Calculated properties

| Crystal | Symmetry | Method | Result |
|---|---|---|---|
| CsMnPuCl6 | P312 | r2SCAN+U+rVV10 | energy separation to the next valence band of the same spin 0.17 eV; energy distance to the opposite-spin VBM 1.56 eV |
| Tl3MgCd2F9 | P-3m1 | r2SCAN | electron occupation of the 6s subshell per thallium atom 1.9; occupied Tl 6s band centre relative to the VBM -1.77 eV; electron occupation of the 6p subshell per thallium atom 0.5; occupied Tl 6p band centre relative to the VBM -2.60 eV; electron occupation of the 4d subshell per cadmium atom 9.9; occupied Cd 4d band centre relative to the VBM -5.34 eV |
| Cs2SbI5 | I4mm | r2SCAN+rVV10 | conduction-band effective mass 0.64 m₀ |
| Sc5HfCo6 | Cmmm | r2SCAN | magnetic moment at the Hf site -0.32 Bohr magnetons |